Calculated properties

| Formula | Symmetry | Functional | Result |
|---|---|---|---|
| NpTl₂Br₆ | No. 162 | r²SCAN+rVV10 | field gradient Vzz (Tl) 5.28 ×10²¹ V/m²; field gradient's asymmetry (Tl) 0.00; field gradient Vzz (Br) 8.28 ×10²¹ V/m²; field gradient's asymmetry (Br) 0.15; quadrupole coupling size (Br) 61.8 MHz; highest NQR line (Br) 31.0 MHz |
| FeRb₂Te₂ | No. 72 | r²SCAN+rVV10 | field gradient Vzz (Te) -9.89 ×10²¹ V/m²; field gradient's asymmetry (Te) 0.19 |
| Zn₃PdY₄ | No. 123 | r2SCAN meta-GGA | field gradient Vzz (Pd) -1.71 ×10²¹ V/m²; field gradient's asymmetry (Pd) 0.00; quadrupole coupling size (Pd) 27.3 MHz; highest NQR line (Pd) 8.20 MHz |
| CdP₄ | No. 14 | r2SCAN meta-GGA | field gradient Vzz (Cd) 11.9 ×10²¹ V/m²; field gradient's asymmetry (Cd) 0.61 |
| SnAcF₇ | No. 4 | r2SCAN meta-GGA | field gradient Vzz (Ac) 19.1 ×10²¹ V/m²; field gradient's asymmetry (Ac) 0.79; field gradient Vzz (Sn) 1.08 ×10²¹ V/m²; field gradient's asymmetry (Sn) 0.59 |
| C₇H₆Br₂N₄Zn | No. 14 | r²SCAN+rVV10 | field gradient Vzz (Zn) 2.42 ×10²¹ V/m²; field gradient's asymmetry (Zn) 0.90; quadrupole coupling size (Zn) 7.12 MHz; highest NQR line (Zn) 1.91 MHz |
| FeWV₂ | No. 51 | r2SCAN meta-GGA | field gradient Vzz (W) -9.24 ×10²¹ V/m²; field gradient's asymmetry (W) 0.15; field gradient Vzz (Fe) 1.87 ×10²¹ V/m²; field gradient's asymmetry (Fe) 0.15 |
| Zn₃PdMg₂ | No. 166 | r2SCAN meta-GGA | field gradient Vzz (Mg) 0.38 ×10²¹ V/m²; field gradient's asymmetry (Mg) 0.00; quadrupole coupling size (Mg) 1.81 MHz; highest NQR line (Mg) 0.543 MHz; field gradient Vzz (Pd) -3.95 ×10²¹ V/m²; field gradient's asymmetry (Pd) 0.00 |